Q: What does HSE give for PtMo [P4/nmm, No. 129]?
A: The formation energy per atom is -0.24 eV per atom.

Q: What does MACE-MPA-0 (machine-learned potential) give for AgIrCaBaN [Imma, No. 74]?
A: The formation energy per atom is -0.42 eV per atom.

Q: What does GGA-PBEsol give for Zn3Si [Cmmm]?
A: The formation energy per atom is 0.14 eV per atom.

Task: estimate the LDA result for AuNiY$_{2}$C [P4/mmm, No. 123].
Answer: formation energy per atom -0.60 eV per atom

Task: estimate the LDA result for SnSi2Ge2 [Cm] (remark: doubtful: it includes the strain energy of another functional's geometry).
Answer: formation energy per atom 0.07 eV per atom

Task: estimate the GGA-PBEsol result for TiCu2Al3 [P4/mmm].
Answer: formation energy per atom -0.29 eV per atom

Q: What does r²SCAN give for Ba2AlGa3O8 [P1]?
A: The formation energy per atom is -2.66 eV per atom.

Q: What does GGA-PBEsol give for ZrNaRb$_{2}$OF$_{5}$ [I4mm, No. 107]?
A: The formation energy per atom is -3.12 eV per atom.

Task: estimate the PET-MAD-S 1.6 (machine-learned potential) result for SiGe$_{2}$ [P$\bar{3}$m1, No. 164].
Answer: formation energy per atom 0.00 eV per atom

Task: estimate the r²SCAN result for ZnCdK$_{2}$P$_{2}$ [P$\bar{6}$m2, No. 187].
Answer: formation energy per atom -0.49 eV per atom

Task: estimate the PET-OMat-S (machine-learned potential) result for InPtRhHf [I$\bar{4}$m2, No. 119].
Answer: formation energy per atom -0.79 eV per atom

Q: What does HSE give for In$_{2}$Ag$_{3}$Au [Amm2, No. 38]?
A: The formation energy per atom is -0.09 eV per atom.

Task: estimate the GGA-PBEsol result for Na2KPdCl5F [Cm].
Answer: formation energy per atom -1.43 eV per atom

Task: estimate the r²SCAN result for SnBePAs [Cc, No. 9].
Answer: formation energy per atom -0.28 eV per atom

Task: estimate the r2SCAN+rVV10 result for Zn$_{3}$Pb$_{3}$Se$_{5}$Te [P3m1, No. 156].
Answer: formation energy per atom -0.52 eV per atom

Q: What does PET-OMat-S+D3(BJ) (machine-learned potential) give for Cs2K2Mg4Sb3As [I4mm]?
A: The formation energy per atom is -0.59 eV per atom.